Within mBJ, moganite (SiO2) (space group C2/c) (-1% uniaxial strain along [001]) is found to have a hole mass (harmonic mean over directions) of 3.930 m_e.
Mo4S3 (space group R-3m, rhombohedral) was studied in DFT-LDA, where its formation energy equals -0.24 eV/atom.
Within DFT (r2SCAN), CsMgMnF6 (space group Imma) is found to have a largest spin moment on one atom of 3.730 μB.
Ca2Mg2OF6 (space group Pmmn, orthorhombic) (under biaxial strain of -2% in the (001) plane) was studied in DFT (PBEsol), where its mean electron effective mass equals 0.51 m_e.